{"formula": "Al diffusion along the Σ7 (321)[-111] symmetric tilt grain boundary in bcc Mo", "xc": "RPBE", "remark": "the same calculation in r2SCAN missed its lab check", "migration energy of the Al–vacancy pair on Mo sites along [1̄11] [eV]": 1.28, "migration energy of the Al–vacancy pair on Mo sites along [14̄5] [eV]": 1.82, "diffusion barrier of the Al interstitial or interstitialcy along [1̄11] [eV]": 0.34, "diffusion barrier of the Al interstitial or interstitialcy along [14̄5] [eV]": 3.01}